DFT results

compound	space group	method	result
SrCu2(BO3)2	I-42m	DFT (r2SCAN)	mean phonon frequency (Sr) 129 cm-1; mean phonon frequency (Cu) 215 cm-1; mean phonon frequency (B) 894 cm-1; mean phonon frequency (O) 489 cm-1
MnGeSe3	R-3	r²SCAN+rVV10	mean phonon frequency (Mn) 164 cm-1; mean phonon frequency (Ge) 197 cm-1; mean phonon frequency (Se) 129 cm-1
Na2MgSiO4	Pc	DFT (r2SCAN)	mean phonon frequency (Na) 205 cm-1; mean phonon frequency (Mg) 373 cm-1; mean phonon frequency (Si) 584 cm-1; mean phonon frequency (O) 475 cm-1
HoCoC2	Amm2	DFT (r2SCAN)	mean phonon frequency (Ho) 118 cm-1; mean phonon frequency (Co) 243 cm-1; mean phonon frequency (C) 628 cm-1
Zr5GaSn3	P63/mcm	DFT (r2SCAN)	mean phonon frequency (Zr) 157 cm-1; mean phonon frequency (Ga) 179 cm-1; mean phonon frequency (Sn) 132 cm-1
AlNb(PO4)2(SO4)	Cc	DFT (r2SCAN)	mean phonon frequency (Al) 396 cm-1; mean phonon frequency (Nb) 281 cm-1; mean phonon frequency (P) 654 cm-1; mean phonon frequency (S) 710 cm-1; mean phonon frequency (O) 525 cm-1
Ba3Si2B6O16	P-1	DFT (r2SCAN)	mean phonon frequency (Ba) 102 cm-1; mean phonon frequency (Si) 602 cm-1; mean phonon frequency (B) 856 cm-1; mean phonon frequency (O) 542 cm-1
Sr3In2P4	Pnnm	r²SCAN+rVV10	mean phonon frequency (Sr) 114 cm-1; mean phonon frequency (In) 120 cm-1; mean phonon frequency (P) 238 cm-1
RbCO2N4	C2/c	DFT (r2SCAN)	mean phonon frequency (Rb) 71 cm-1; mean phonon frequency (C) 904 cm-1; mean phonon frequency (O) 467 cm-1; mean phonon frequency (N) 734 cm-1
Li4Zn(NH2)6	C2221	DFT (r2SCAN)	mean phonon frequency (Li) 404 cm-1; mean phonon frequency (Zn) 163 cm-1; mean phonon frequency (N) 468 cm-1; mean phonon frequency (H) 1616 cm-1
C8H24O12Si8	R-3	r²SCAN+rVV10	mean phonon frequency (H) 1553 cm-1; mean phonon frequency (Si) 565 cm-1; mean phonon frequency (C) 676 cm-1; mean phonon frequency (O) 512 cm-1
Tl2Mn2O7	Fd-3m	r²SCAN+U	mean phonon frequency 350 cm-1; Debye temperature of the mean phonon frequency 671 K; widest phonon gap 0 cm-1; zero point energy 65.0 meV/atom; isochoric specific heat at 298 K 0.335 J/(g K)